Computed values

PET-OMat-S (machine-learned potential) gives ordered Cd0.2Hg0.8S0.2Se0.8 (Imm2, no. 44) an E_f of -0.3 eV atom⁻¹.